{"formula": "ScY2LuO6", "sg": "P3m1", "xc": "DFT-r2SCAN", "volume [Å³/atom]": 12.7}
{"formula": "Cd4HgSe2Te3", "sg": "Imm2", "xc": "r2SCAN+rVV10", "volume [Å³/atom]": 32.0}
{"formula": "CrFeCoSi", "sg": "#216", "xc": "DFT-r2SCAN", "remark": "doubtful", "volume [Å³/atom]": 11.3}
{"formula": "Sn7GeAs8Se8", "sg": "P2", "case": "at 3 GPa", "xc": "r2SCAN+D3(BJ)", "volume [Å³/atom]": 26.1}
{"formula": "Sn4Se3S", "sg": "#8", "xc": "r2SCAN+rVV10", "volume [Å³/atom]": 26.2}
{"formula": "MgHgTe2", "sg": "C2/m", "xc": "DFT-PBEsol", "volume [Å³/atom]": 28.8}
{"formula": "BaZn", "sg": "Pm-3m", "xc": "DFT-PBEsol", "volume [Å³/atom]": 31.8}
{"formula": "RbLi5Bi2", "sg": "P3m1", "xc": "optB88-vdW", "volume [Å³/atom]": 27.6}